Computed values

## Cu5Ge4 (space group C2)
r2SCAN meta-GGA results
mean Bader charge (Cu): -0.02 e
mean Bader charge (Ge): 0.03 e